Computed values

Compound, Case, Method, Remark, Result
electron-impact dissociative attachment of GaCl₃(C₂H₄) gas forming GaCl₂(C₂H₄) and Cl⁻, -, B2GP-PLYP-D3(BJ)//ωB97X-D3(BJ), not checked against measurements, thermochemical threshold energy at 0 K 0.62 eV
antiparallel bilayer of WSi2N4 on MoSi2N4 midway between AbBcBbA BaAcAaB and AbBcBbA CbBaBbC stacking, "anion positions in capital letters, lowest plane first, strained to remove the lattice mismatch", DFT (LDA), not checked against measurements, energy relative to AbBcBbA BaAcAaB stacking 32.04 meV per unit cell; interlayer spacing between the facing atomic planes 3.116 Å; electrostatic potential step (vacuum above minus below) 0.9 mV
the reaction (Cp)* → CHCHCHCHCH* on Ru(0001), -, rev-vdW-DF2, this method missed its lab check, activation barrier from the adsorbed reactant 0.89 eV
OH-terminated amorphous Al₂O₃ (7.2 OH nm⁻²), "N atom (bonded to 3 C; one of 2 alike) of intact adsorbed 1,3-dimethylimidazol-2-ylidene, adsorption density 0.90 nm⁻²", r²SCAN ΔSCF on r²SCAN+rVV10 geometries, "not checked against measurements; one small patch, and a learned potential made the glass; the surface is metastable, as it has a lower form", core-level N 1s binding-energy shift (relative to N bonded to 3 C in gaseous IMe) 0.91 eV; initial-state part of the N 1s shift (relative to N bonded to 3 C in gaseous IMe) 1.78 eV; final-state (screening) part of the N 1s shift (relative to N bonded to 3 C in gaseous IMe) -0.87 eV